surface reaction CH₂CCHC_ads → CHCCHC_ads + H_ads on single-crystal Ru(10-11)
functional: harmonic transition-state theory on RPBE//rev-vdW-DF2
log10 of the forward rate coefficient in s⁻¹ at 200 °C: 9.8
log10 of the forward rate coefficient in s⁻¹ at 300 °C: 10.4
log10 of the forward rate coefficient in s⁻¹ at 400 °C: 10.8
log10(k_rev/s⁻¹) at 300 °C, per site at unit coverages: 7.0

CH₃CH(CH₃)CH₃* formation via Ru(CH₃CH(CH₂)CH₃)F₄* + H* → RuF₄* + CH₃CH(CH₃)CH₃* on the RuAl(100) surface terminated by aluminum
functional: harmonic transition-state theory on r²SCAN+rVV10//rev-vdW-DF2
remark: the same calculation in rev-vdW-DF2 missed its lab check on barriers; the saddle is only one stage's, and another may be higher; a much lower path may exist; DFT didn't follow the whole path
log10 k_fwd (s⁻¹ per site, unit coverages) at 200 °C: 1.1
log10 k_fwd (s⁻¹ per site, unit coverages) at 300 °C: 3.2
log10 k_fwd (s⁻¹ per site, unit coverages) at 400 °C: 4.6
log10(k_rev/s⁻¹) at 300 °C, per site at unit coverages: -2.2

CHNH₂(ads) → CHNH(ads) + H(ads) on Al₃Sc(111) with mixed Al/Sc termination
functional: harmonic transition-state theory on RPBE//rev-vdW-DF2
log10 of the forward rate coefficient in s⁻¹ at 200 °C: 2.1
log10 of the forward rate coefficient in s⁻¹ at 300 °C: 4.1
log10 of the forward rate coefficient in s⁻¹ at 400 °C: 5.5
log10(k_rev/s⁻¹) at 300 °C, per site at unit coverages: 2.2

the reaction BBB* → B2* + B* on Al/Rh-terminated RhAl(110)
functional: harmonic transition-state theory on RPBE//rev-vdW-DF2
remark: the barrier may be too low, as DFT didn't follow the whole path
log10 of the forward rate coefficient in s⁻¹ at 200 °C: -0.4
log10 of the forward rate coefficient in s⁻¹ at 300 °C: 1.9
log10 of the forward rate coefficient in s⁻¹ at 400 °C: 3.6
log10(k_rev/s⁻¹) at 300 °C, per site at unit coverages: 7.0

fragmentation of surface-bound SiI₂N(CH₃)₂ into surface-bound N(CH₃)₂ and SiI₂ on the silicon-terminated (10-11) face of MoSi₂ in its hexagonal form
functional: harmonic transition-state theory on rev-vdW-DF2
remark: this method missed its lab check on barriers; the barrier may be too low, as DFT didn't follow the whole path
log10 of the forward rate coefficient in s⁻¹ at 200 °C: 9.5
log10 of the forward rate coefficient in s⁻¹ at 300 °C: 10.1
log10 of the forward rate coefficient in s⁻¹ at 400 °C: 10.6

Al(CH₃)₃Cl(ads) → Al(CH₃)₂Cl(ads) + CH₃(ads) on W(110)
functional: harmonic transition-state theory on rev-vdW-DF2
remark: this method missed its lab check on barriers; a bond is so stretched that an adsorbate may be little more than its pieces; the barrier may be far too high, as the path may not begin at the reactant's lowest pose; the path may not begin at the reactant's pose
log10 of the forward rate coefficient in s⁻¹ at 200 °C: -2.5
log10 of the forward rate coefficient in s⁻¹ at 300 °C: 0.4
log10 of the forward rate coefficient in s⁻¹ at 400 °C: 2.5

reaction (Cp)* → CHCHCHCHCH* on Si-terminated MnP-type RhSi(011) (axes b < a < c)
functional: harmonic transition-state theory on rev-vdW-DF2
remark: this method missed its lab check on barriers
log10 of the forward rate coefficient in s⁻¹ at 200 °C: -6.0
log10 of the forward rate coefficient in s⁻¹ at 300 °C: -2.7
log10 of the forward rate coefficient in s⁻¹ at 400 °C: -0.4
decadic logarithm of the backward rate coefficient in s⁻¹ at 300 °C: 2.2

the reaction Mo(NH)Cl4* → MoNCl4* + H* on Mo/N-terminated β-Mo2N(001)
functional: harmonic transition-state theory on RPBE//rev-vdW-DF2
remark: only an estimate, as no saddle converged; further bonds break past the saddle
log10 of the forward rate coefficient in s⁻¹ at 200 °C: -1.2
log10 of the forward rate coefficient in s⁻¹ at 300 °C: 1.5
log10 of the forward rate coefficient in s⁻¹ at 400 °C: 3.4
log10(k_rev/s⁻¹) at 300 °C, per site at unit coverages: 1.7

reaction AlH(acac)* → Al(acac)* + H* on Al/Ni-terminated NiAl(110), acac: acetylacetonate
functional: harmonic transition-state theory on optB88-vdW//rev-vdW-DF2
remark: the same calculation in rev-vdW-DF2 missed its lab check on barriers
log10 of the forward rate coefficient in s⁻¹ at 200 °C: 11.8
log10 of the forward rate coefficient in s⁻¹ at 300 °C: 12.1
log10 of the forward rate coefficient in s⁻¹ at 400 °C: 12.3
log10(k_rev/s⁻¹) at 300 °C, per site at unit coverages: 11.6

SiH₃SiH₂SiH₂* → SiH₂SiH₂* + SiH₃* on Si-terminated Mo₅Si₃(110)
functional: harmonic transition-state theory on optB88-vdW//rev-vdW-DF2
remark: the same calculation in rev-vdW-DF2 missed its lab check on barriers; a bond is so stretched that an adsorbate may be little more than its pieces
log10 of the forward rate coefficient in s⁻¹ at 200 °C: 10.7
log10 of the forward rate coefficient in s⁻¹ at 300 °C: 11.0
log10 of the forward rate coefficient in s⁻¹ at 400 °C: 11.2

surface reaction SiCl₂_ads → SiCl_ads + Cl_ads on single-crystal Ir(111)
functional: harmonic transition-state theory on rev-vdW-DF2
remark: this method missed its lab check on barriers
log10 of the forward rate coefficient in s⁻¹ at 200 °C: 10.9
log10 of the forward rate coefficient in s⁻¹ at 300 °C: 11.2
log10 of the forward rate coefficient in s⁻¹ at 400 °C: 11.5
log10(k_rev/s⁻¹) at 300 °C, per site at unit coverages: 8.9
log10 of the fraction of gas-phase collisions with the surface that lead to reaction at 300 °C: 0.0

SiI₃N(C(CH₃)(NCH₃))(CH₃)* → Me-amd* + SiI₃* on Si-terminated IrSi(011) (b < a < c), Me-amd: N,N'-dimethylacetamidinate
functional: harmonic transition-state theory on r²SCAN+rVV10//rev-vdW-DF2
remark: the same calculation in rev-vdW-DF2 missed its lab check on barriers; a lower, chelated state may have been missed; the path may rise further; a lower path, on which other bonds change too, may exist; only an estimate, as no saddle converged; further bonds break past the saddle
log10 of the forward rate coefficient in s⁻¹ at 200 °C: 6.9
log10 of the forward rate coefficient in s⁻¹ at 300 °C: 7.9
log10 of the forward rate coefficient in s⁻¹ at 400 °C: 8.6